DFT results

- CuSc6S8 (Fm-3m): r²SCAN+rVV10 ρ 3.57 g cm⁻³, ΔE vs. competing phases 120 meV atom⁻¹, cohesive energy per atom 5.56 eV per atom, electronic density of states at the Fermi level N(EF) 0.19 per eV per atom